First-principles data

1. KNa2H3F6 (C2/m): PBEsol (remark: doubtful) hole mass (harmonic mean over directions) 5.169 m_e
2. BeAg2GeS4 (I-42m): MS1 hole mass (harmonic mean over directions) 0.469 m_e
3. trigonal Bi4As2Se3 (P-3m1): r²SCAN+D3(BJ) hole mass (harmonic mean over directions) 0.268 m_e
4. orthorhombic Ga3PAsSb (Imm2): r2SCAN hole mass (harmonic mean over directions) 0.122 m_e
5. orthorhombic Zn4CdSe3Te2 (Imm2): LDA hole mass (harmonic mean over directions) 0.175 m_e
6. rhombohedral LuK3Br6 (R3): r2SCAN (remark: doubtful) hole mass (harmonic mean over directions) 1.512 m_e
7. tetragonal SrBaSbF (P4/nmm): LDA hole mass (harmonic mean over directions) 0.713 m_e
8. PbZnS2 (Pmn21): PBEsol hole mass (harmonic mean over directions) 0.787 m_e
9. AuGeP (R3m): LDA hole mass (harmonic mean over directions) 0.260 m_e
10. ZnIn2S2Se2 (P1): PBEsol hole mass (harmonic mean over directions) 0.290 m_e, shear modulus (Hill average) 19.35 GPa, Young's modulus (Hill average) 49.06 GPa, Poisson's ratio (Hill average) 0.268, longitudinal speed of sound in a polycrystal 3.524 km/s
11. hexagonal ZnCdMgS3 (P6_3mc): r²SCAN+rVV10 hole mass (harmonic mean over directions) 0.673 m_e
12. rhombohedral TaInF6 (R-3m): PBEsol hole mass (harmonic mean over directions) 1.295 m_e, shear modulus (Hill average) 4.94 GPa, Young's modulus (Hill average) 13.49 GPa, elastic constant C11 29.12 GPa, elastic constant C12 19.65 GPa